Simulation summary

transition-state theory on HSE06-D3(BJ)//r2SCAN+rVV10 predicts that the reaction O-H* + Ru(tmm)(CO)3 → O-Ru(CO)3(tmm·H)* (Ru(tmm)(CO)3 = tricarbonyl(trimethylenemethane)ruthenium) at a full inhibitor layer of acetic acid (bound by AcOH + OH* → C2H3O2* + H2O; 3.4 per nm²) on OH-terminated amorphous SiO₂ (4.1 OH nm⁻²) (1.45 nm² cell, gas at 10 Pa) (remark: not checked against measurements; an unconfirmed saddle; one patch of a glass that a learned potential made; the product can fall back, so it assumes a further step that takes 1 s; the slab has a lower form; with estimated vibrations) has a log10 of the net rate per site in s⁻¹, ignoring competing reactions (150 °C) of -27.1, a log10 of the net rate per site in s⁻¹, ignoring competing reactions (250 °C) of -24.7 and a log10 of the net rate per site in s⁻¹, ignoring competing reactions (350 °C) of -23.0. transition-state theory on optB88-vdW//r2SCAN+rVV10 predicts that the reaction Hf(MeCp)2Me(OMe) → Hf(MeCp)2(OMe)* + Me* (Hf(MeCp)2Me(OMe) = methoxo(methyl)bis(methylcyclopentadienyl)hafnium) at a full inhibitor layer of 3-hexyne (bound by hexyne → C6H9* + ½ H2; 3.2 per nm²), less one molecule per cell, on bare (0001) face of ruthenium (1.57 nm² cell, gas at 10 Pa) (remark: not checked against measurements; a product has no bond to the surface, and might desorb; an unconfirmed saddle; the product can fall back, so it assumes a further step that takes 1 s; with estimated vibrations) has a log10 of the net rate per site in s⁻¹, ignoring competing reactions (150 °C) of -17.7, a log10 of the net rate per site in s⁻¹, ignoring competing reactions (250 °C) of -17.7 and a log10 of the net rate per site in s⁻¹, ignoring competing reactions (350 °C) of -17.7. transition-state theory on ωB97M-V//r2SCAN+rVV10 gives the reaction Ru(tmm)(CO)3 → Ru(tmm)(CO)2* + CO (Ru(tmm)(CO)3 = tricarbonyl(trimethylenemethane)ruthenium) at a full inhibitor layer of benzoic acid (bound by PhCOOH + NH2* → C7H5O2* + NH3; 4.3 per nm²), less one molecule per cell, on amorphous Si₃N₄ film surface with NH₂ and NH site densities of 4.3 and 4.3 nm⁻², respectively (1.16 nm² cell, gas at 10 Pa) (remark: not checked against measurements; a higher saddle may lie on the way; from a constrained structure, not a true saddle; its edge-sharing tetrahedra may be unusually reactive; one patch of a glass that a learned potential made; the slab has a lower form; with estimated vibrations) a log10 of the net rate per site in s⁻¹, ignoring competing reactions (150 °C) of -26.8, a log10 of the net rate per site in s⁻¹, ignoring competing reactions (250 °C) of -21.7 and a log10 of the net rate per site in s⁻¹, ignoring competing reactions (350 °C) of -18.2. transition-state theory on optB88-vdW//r2SCAN+rVV10 gives the reaction [C2H5S2]* + MoO2Cl2 → Cl* + [C2H5S2]MoO2Cl at a full inhibitor layer of 1,2-ethanedithiol (bound by ethanedithiol + OH* → C2H5S2* + H2O; 2.7 per nm²) on OH-terminated amorphous Al₂O₃ (7.2 OH nm⁻²) (1.11 nm² cell, gas at 10 Pa) (remark: not checked against measurements; an unconfirmed saddle; in the adsorbed product the ligand only bridges to the surface; one patch of a glass that a learned potential made; the separated products may be too high; the slab has a lower form; with estimated vibrations) a log10 of the net rate per site in s⁻¹, ignoring competing reactions (250 °C) of 3.5, a log10 of the net rate per site in s⁻¹, ignoring competing reactions (400 °C) of 2.5 and a log10 of the net rate per site in s⁻¹, ignoring competing reactions (550 °C) of 1.8. transition-state theory on optB88-vdW//r2SCAN+rVV10 predicts that the reaction [C4H9O3P]H* + MoCl5 → [C4H9O3P]MoCl4* + HCl at a full inhibitor layer of butylphosphonic acid (bound by BuPO3H2 → PC4H10O3* + ½ H2; 5.6 per nm²) on pristine (100) surface of TiN (1.78 nm² cell, gas at 10 Pa) (remark: not checked against measurements; from a constrained structure, not a true saddle; the adsorbed precursor is ionized, so this holds only at about one per cell; the final products' energy is unknown; with estimated vibrations) has a log10 of the net rate per site in s⁻¹, ignoring competing reactions (250 °C) of -52.7, a log10 of the net rate per site in s⁻¹, ignoring competing reactions (400 °C) of -41.5 and a log10 of the net rate per site in s⁻¹, ignoring competing reactions (550 °C) of -34.3. transition-state theory on optB88-vdW//r2SCAN+rVV10 predicts that the reaction O-H* + HfCp(NMe2)3 → O-Hf(C5H5)(NMe2)2* + HNMe2 (HfCp(NMe2)3 = (cyclopentadienyl)tris(dimethylamido)hafnium) at a full inhibitor layer of ethanol (bound by EtOH + OH* → C2H5O* + H2O; 5.9 per nm²) on amorphous HfO2 with 6.7 OH per nm² (1.19 nm² cell, gas at 10 Pa) (remark: not checked against measurements; a surface atom is drawn up, over an unknown barrier; an unconfirmed saddle; one patch of a glass that a learned potential made; with estimated vibrations) has a log10 of the net rate per site in s⁻¹, ignoring competing reactions (150 °C) of -24.2, a log10 of the net rate per site in s⁻¹, ignoring competing reactions (250 °C) of -20.9 and a log10 of the net rate per site in s⁻¹, ignoring competing reactions (350 °C) of -18.7. transition-state theory on optB88-vdW//r2SCAN+rVV10 gives the reaction Mo(CO)6 → Mo(CO)5* + CO* at a full inhibitor layer of iodoethane (bound by EtI → C2H4* + I* + ½ H2; 2.7 per nm²) on bare (110) face of tungsten (1.48 nm² cell, gas at 10 Pa) (remark: not checked against measurements; from a constrained structure, not a true saddle; the inhibitors move aside, over an unknown barrier; the product can fall back, so it assumes a further step that takes 1 s; the top may be a constrained point on the way into the layer; with estimated vibrations) a log10 of the net rate per site in s⁻¹, ignoring competing reactions (150 °C) of -4.5, a log10 of the net rate per site in s⁻¹, ignoring competing reactions (250 °C) of -4.9 and a log10 of the net rate per site in s⁻¹, ignoring competing reactions (350 °C) of -6.6. transition-state theory on r2SCAN+rVV10 gives the reaction CF3C2H4SH → C3H4F3S* + H* (by C-H scission) on bare (111) face of copper (0.88 nm² cell, gas at 10 Pa) (remark: this method missed its lab check on sticking probabilities; assumes that the H is carried off; with estimated vibrations) a log10 of the net rate per site in s⁻¹, ignoring competing reactions (150 °C) of -4.7, a log10 of the net rate per site in s⁻¹, ignoring competing reactions (250 °C) of -3.9, a log10 of the net rate per site in s⁻¹, ignoring competing reactions (350 °C) of -3.3 and a log10 of the net rate per site in s⁻¹, ignoring competing reactions (450 °C) of -2.9. transition-state theory on optB88-vdW//r2SCAN+rVV10 gives the reaction SiH3(NiPr2) → SiH2(NiPr2)* + H* (SiH3(NiPr2) = (diisopropylamino)silane) at a full inhibitor layer of butanethiol (bound by BuSH → C4H9S* + ½ H2; 5.9 per nm²), less one molecule per cell, on bare (110) face of molybdenum (1.54 nm² cell, gas at 10 Pa) (remark: not checked against measurements; from a constrained structure, not a true saddle; other bonds change too; the top may be a constrained point on the way into the layer; with estimated vibrations) a log10 of the net rate per site in s⁻¹, ignoring competing reactions (150 °C) of -10.1, a log10 of the net rate per site in s⁻¹, ignoring competing reactions (250 °C) of -8.4 and a log10 of the net rate per site in s⁻¹, ignoring competing reactions (350 °C) of -7.3.